{"formula": "hydroxylated α-cristobalite SiO2(101) with 4.9 single silanols per nm²", "case": "reaction O-Ni(C5H5)* + N2H4 → O-Ni(NHNH2)* + CpH (co-reactant's ligand exchange; following O-H* + NiCp2 → O-Ni(C5H5)* + CpH; the grafted Ni is bonded to one O of the surface), periodic surface cell, 1.63 nm²", "xc": "RPBE//r²SCAN+rVV10", "remark": "r2SCAN+rVV10 missed its lab check on barriers", "activation energy from the adsorbed state [eV]": 1.75, "E_TS relative to separated reactants [eV]": 1.39, "ΔE‡_rev (adsorbed products) [eV]": 0.14, "overall activation energy, largest rise from any state to a later one, with desorption included [eV]": 1.75}
{"formula": "HfZrO4", "sg": "Pc", "case": "Y on Zr's site next to Y on Zr's site, polar orthorhombic phase, Hf and Zr in alternate (001) planes, charge -1, spin 1/2, about C1 symmetry, nucleus: Y with 7 O at 2.16 to 2.35 Å, part of the defect, 4.43 Å from the atom with the most spin", "xc": "HSE06", "remark": "this charge is never the stable one; the isotropic part lacks core polarization", "smallest-magnitude principal component of A(⁸⁹Y) [MHz]": -0.27, "⁸⁹Y principal hyperfine coupling constant (intermediate in magnitude) [MHz]": -0.32, "⁸⁹Y HFC principal value (largest in magnitude) [MHz]": -0.72}
{"formula": "reaction Ni(CH2CHCH2)(Cp)* → Ni(CH2CHCH)(Cp)* + H* on Si-terminated NiSi2(111) precovered with 5.2 CH3 per nm²", "case": "cell cross-section 1.15 nm^2", "xc": "RPBE//rev-vdW-DF2", "E_a,app (from the gas-phase reactant) [eV]": 2.47}
{"formula": "reaction Ru(hfac)2(CO)2* → Ru(hfac)(CO)2* + hfac* on Ru(0001) precovered with 5.0 H per nm²", "case": "1.59 nm² cell, hfac: hexafluoroacetylacetonate", "xc": "harmonic transition-state theory on rev-vdW-DF2", "remark": "this method missed its lab check on clean surfaces' barriers; the search may have missed a lower arrangement of the layer; DFT didn't follow the whole path; may be too fast, as any rise to the separated fragments isn't counted", "decadic logarithm of the forward rate coefficient in s⁻¹ at 200 °C": 7.7, "decadic logarithm of the forward rate coefficient in s⁻¹ at 300 °C": 8.8, "decadic logarithm of the forward rate coefficient in s⁻¹ at 400 °C": 9.6}
{"formula": "galena (PbS)", "sg": "#225", "case": "chromium on the lead site", "xc": "HSE06", "remark": "a further charge may be stable; this method missed its lab check", "most positive stable charge state [e]": 1, "minimum stable charge q_min [e]": 0.00}
{"formula": "tetragonal (P42/nmc) HfO2 with Sn on 6.25% of the cation sites", "case": "clamped to the polar phase's (001) plane at 0% biaxial strain, in its own lowest orientation, one quasi-random Hf30Sn2O64 cell", "xc": "r²SCAN", "remark": "not checked against measurements; the tetragonal cell is distorted, and is tetragonal only on average", "orientationally averaged ε_∞": 4.66}
{"formula": "bare Ir(111)", "case": "band of the rock of CH3 bonded to N (mixed with the antisymmetric deformation of CH3 bonded to N; the highest in wavenumber of 4 such; 3 modes per cell) at the reacting site after the step Hf(NMe2)4 → Hf(NMe2)3* + NMe2*, 1.0 nm² cell", "xc": "PBEsol", "remark": "not checked against measurements; the product may have lower forms", "IR band intensity per simulation cell (electric field along the surface normal) [km/mol]": 9.0}
{"formula": "amorphous Ga-Zn mixed oxide with a molar Ga-to-Zn ratio of 2:1", "case": "Ga atom (bonded to 4 O; 3.44 Å from the defect) at an O vacancy with one H 3.6 Å away (charge -1; as H on metal; the missing O was bonded to 2 Ga and 1 Zn; the metals nearest to the vacant site are Ga at 1.5 Å, Ga at 1.6 Å, Zn at 2.1 Å, Ga at 3.2 Å and Ga at 3.2 Å)", "xc": "r²SCAN", "remark": "not checked against measurements; a learned potential made the glass; metals trap two of the electrons; includes a lasting rearrangement of the glass; without the cell's charged background, about 0.2 eV higher per unit of positive charge; with the core hole its sign may differ", "initial-state chemical shift of the Ga 1s binding energy from its mean in the defect-free film [eV]": 0.18, "defect-induced initial-state shift in the Ga 1s binding energy of the same atom [eV]": 0.06}
{"formula": "substitutional Ag on the Ta site in amorphous Ta39Al14N47", "case": "arithmetic mean over sites", "xc": "RPBE on r²SCAN geometries", "remark": "not checked against measurements; a learned potential made the glass; some hops differ from the host atom's; some hops don't start from their lowest state; only 2 sites gave a value; sites were chosen for an easy hop of the host's atom", "solute–vacancy binding energy for an adjacent Ta vacancy (positive = attraction) [eV]": -0.43, "ΔE_a vs Ta self-diffusion, vacancy hop (barrier difference − binding) [eV]": -0.81}
{"formula": "elementary step *MoO(OH)Br2 → *MoO2Br2 + *H on tetragonal-phase MoSi2(110) with mixed Mo/Si termination", "xc": "RPBE//rev-vdW-DF2", "remark": "this method puts whole depositions too far uphill", "surface reaction energy ΔE, each adsorbate in its own cell [eV]": 0.02}
{"formula": "monoclinic HfO2", "case": "magnesium–zirconium defect pair (Mg(Hf)–Zr(Hf)), charge -1, spin 1/2, about C1 symmetry, nucleus: Zr with 7 O at 1.97 to 2.32 Å, part of the defect, 4.33 Å from the atom with the most spin", "xc": "PBEsol on HSE06 geometries", "remark": "this charge is never the stable one", "⁹¹Zr quadrupole coupling constant C_Q [MHz]": -24.3, "site spin magnetisation (Voronoi-cell integration) [electrons]": 0.000}
{"formula": "GaP (F-43m) with C replacing 3.12% of the P atoms (7.7×10²⁰ cm⁻³)", "case": "periodic dopants in charge state q = 0, undoped lattice parameters from r2SCAN, w/o SOC", "xc": "r²SCAN", "remark": "not checked against measurements", "penetration of the Fermi level into the valence band [eV]": 0.208, "depth of the Fermi level below the CBM [eV]": 2.063}